First-principles data

| Formula | Case | Functional | min. Si-O bond distance [Å] | Length of the longest silicon–oxygen bond [Å] | Internuclear distance of the silicon-carbon bond [Å] | z − z(top heavy atom of the adsorbate-free surface) [Å] |
|---|---|---|---|---|---|---|
| clean Cu(111) | Si atom (bonded to 3 O and C) of intact adsorbed (3-aminopropyl)triethoxysilane, coverage 0.67 per nm² | r2SCAN+rVV10 | 1.63 | 1.65 | 1.85 | 4.1 |